Zn+Ge co-substituted rocksalt GaN (cation-site fractions: 8.33% Zn, 8.33% Ge), stress-free, Ga$_{40}$Zn$_{4}$Ge$_{4}$N$_{48}$ SQS supercell, one configuration
functional: r2SCAN+rVV10
mean Bader charge of Ga: 1.76 e
mean Bader charge of Ge: 2.13 e
mean Bader charge of Zn: 1.23 e
mean Bader charge of N: -1.75 e

Zn+W co-substituted rocksalt GaN (cation-site fractions: 37.5% Zn, 12.5% W), stress-free, Ga$_{24}$Zn$_{18}$W$_{6}$N$_{48}$ SQS supercell, one configuration
functional: r2SCAN+rVV10
mean Bader charge of Ga: 1.70 e
mean Bader charge of Zn: 1.17 e
mean Bader charge of W: 2.56 e
mean Bader charge of N: -1.61 e